Relaxed structures from a DFT study of the aqueous cleavage of the Si-N bond of Si(NH2)2(OH)-NH2 (a cluster model of silicon nitride) by F⁻ with NH4⁺; 3 further explicit waters, its parts already together

They can include metastable forms and fragments. Learned potentials proposed many of the starting structures.

The reactants' complex (1 F, 17 H, 4 N, 4 O and 1 Si atoms, singlet), relaxed in B3LYP-D4 in a continuum of water:
27
pbc="F F F"
N 1.382 0.283 1.725
Si 1.808 0.888 0.149
N 2.005 -0.548 -0.794
O 0.573 1.856 -0.337
N 3.186 1.884 -0.056
F -1.791 0.791 -0.577
N -1.244 -0.941 1.401
O -0.535 -1.082 -2.032
O -3.975 2.161 -1.022
O -0.958 -3.212 -0.37
H 2.04 -0.375 2.148
H 1.159 0.995 2.423
H 2.058 -1.44 -0.304
H 2.688 -0.534 -1.55
H -0.345 1.476 -0.402
H 4.11 1.507 0.149
H 3.14 2.868 0.202
H -1.827 -0.983 2.242
H -0.275 -0.607 1.639
H -1.633 -0.258 0.705
H -1.194 -1.873 0.946
H -1.09 -0.393 -1.593
H 0.374 -0.888 -1.688
H -3.9 2.966 -0.489
H -3.137 1.658 -0.841
H -0.849 -2.513 -1.066
H -1.768 -3.688 -0.61

The products' complex (1 F, 17 H, 4 N, 4 O and 1 Si atoms, singlet), relaxed in B3LYP-D4 in a continuum of water:
27
pbc="F F F"
N 1.543 1.865 -0.411
Si 0.874 0.704 0.705
N -0.89 1.525 0.485
O 0.692 1.027 2.347
N 1.686 -2.929 -0.373
F 2.418 -0.018 0.945
N -2.872 -0.19 1.804
O 0.836 0.93 -3.049
O -1.29 -0.743 -2.137
O 0.2 -0.703 0.113
H 2.555 1.976 -0.409
H 1.101 2.777 -0.51
H -0.937 2.474 0.867
H -1.17 1.589 -0.498
H -2.107 -0.249 -1.977
H 2.072 -3.359 0.471
H -0.814 -0.741 -1.266
H 1.132 -3.65 -0.841
H -1.625 0.957 0.971
H -2.409 -0.72 2.546
H 1.449 0.741 2.878
H 1.125 1.24 -2.154
H -3.695 0.244 2.227
H 0.807 -1.499 -0.026
H 0.06 0.363 -2.854
H -3.22 -0.879 1.132
H 2.481 -2.729 -0.986

An intermediate (1 F, 17 H, 4 N, 4 O and 1 Si atoms, singlet), relaxed in B3LYP-D4 in a continuum of water:
27
pbc="F F F"
N -2.614 0.348 -0.617
Si -0.98 -0.192 -0.623
N -0.432 1.649 -1.251
O -0.018 0.135 0.716
N -0.144 -0.846 -2.023
F -1.41 -1.753 -0.076
N 0.38 -1.69 2.671
O -0.584 2.392 2.161
O 2.627 0.858 0.277
O 2.621 -1.112 -1.726
H -2.936 1.234 -0.994
H -3.378 -0.3 -0.455
H -0.837 1.918 -2.153
H 0.585 1.72 -1.349
H -1.54 2.368 2.315
H -0.435 -1.788 -2.283
H 0.084 -0.594 1.415
H -0.12 -0.278 -2.87
H -0.704 2.37 -0.577
H 0.832 -2.541 2.327
H -0.483 -1.985 3.134
H -0.397 1.567 1.649
H 0.989 -1.31 3.4
H 2.788 0.192 -0.427
H 1.686 0.684 0.508
H 1.623 -1.058 -1.799
H 2.797 -1.987 -1.35

An intermediate (1 F, 17 H, 4 N, 4 O and 1 Si atoms, singlet), relaxed in B3LYP-D4 in a continuum of water:
27
pbc="F F F"
N -1.478 -0.857 2.183
Si -1.089 -0.452 0.557
N -1.802 -1.183 -0.868
O 0.242 0.539 0.274
N 0.254 -1.963 0.564
F -2.2 0.846 0.527
N -0.028 3.188 -0.164
O 2.321 0.436 2.067
O 2.072 0.107 -1.694
O -0.295 -0.469 -3.18
H -1.15 -1.683 2.672
H -2.255 -0.411 2.66
H -2.752 -0.88 -1.079
H -1.753 -2.195 -0.973
H 1.575 0.484 1.422
H -0.16 -2.884 0.739
H 0.749 -2.027 -0.33
H 0.974 -1.821 1.279
H 0.87 3.608 -0.413
H -0.378 3.702 0.647
H -0.669 3.388 -0.936
H 3.117 0.441 1.516
H 0.07 1.53 0.129
H 1.448 0.229 -0.934
H 2.573 -0.694 -1.481
H 0.588 -0.283 -2.799
H -0.843 -0.694 -2.383
